Calculated properties

| formula | symmetry | system | theory | remark | DOS within ~0.4 eV of EF [states/eV per atom] |
|---|---|---|---|---|---|
| Ba₂Cu₄SnGe₃ | P-4m2 | neutral barium vacancy (VBa), calculated in a cell of 30 atoms | GGA-PBEsol | doubtful: it relaxed to a cell whose proportions differ from the given one's by over 8% | 0.505 |
| Mg₄Pd₅Bi₄ | R3m | - | r²SCAN | - | 0.342 |